Computed values

compound & space group & functional & bulk modulus [GPa] \\
\hline
ZrS$_{2}$Br$_{2}$ & C2/m, monoclinic & PET-OMat-S+D3(BJ) (machine-learned potential) & 22 \\